Simulation summary

1. Hf(0001)/w-GaN(0001)/Hf(0001) junction in short circuit, 8 cation planes thick, hcp Hf strained to fit the film, single domain, at the interface that the polarization points toward: r²SCAN+rVV10 (remark: not checked against measurements; an interface reacted; the film reconstructed here) surface density of contacts between the film's N and the electrode's Hf 68.5 per nm², minimum N(film)–Hf(electrode) interatomic distance d_min 2.21 Å, average contact length d_avg from nitrogen in the film to hafnium in the electrode 2.23 Å, surface density of contacts between the film's Ga and the electrode's Hf 34.2 per nm², minimum Ga(film)–Hf(electrode) interatomic distance d_min 2.88 Å, average contact length d_avg from gallium in the film to hafnium in the electrode 2.89 Å